First-principles data

When the band of the bend of OH bonded to Hf and Si (mixed with the O-C stretch of CH3 bonded to O; one mode per cell) at the reacting site after the step O-Hf(OMe)3* + H2S → O-Hf(OMe)2(SH)* + MeOH (earlier: Hf(OMe)4 monomer binds at O-H and loses OMe as MeOH) on hydroxylated α-cristobalite SiO₂(101) (single silanols, 4.9 OH/nm²) (supercell cross-section 1.6 nm²) is calculated with rev-vdW-DF2 (remark: such values missed their lab check in r2SCAN+rVV10; the product may have lower forms), the ν̃_harm is 1100 cm-1.